crystal  symmetry  case  method  result  expt.
SnO2  Fd-3m  -  LDA  formation energy from the elements -1.59 eV atom⁻¹  SnO2 (tetragonal, P42/mnm): formation enthalpy -580.7 kJ/mol, or -2.006 eV/atom (298 K)
Al2O3  Pbcn  Te substituting for Al, 6.25% Te  mBJ  net spin magnetization integrated over the cell 1 μ_B; maximum local spin moment 0.479 μ_B  -
Ru5AuGa6 (001) surface  Immm  film 12.7 angstroms in thickness  HSE06  computed band gap 0.00 eV  -
Pd5Al2 (001) surface  C2/c  film 10.7 angstroms in thickness  r2SCAN+SOC  density of states N(E) averaged over approximately EF ± 0.2 eV 0.408 states/eV per atom  -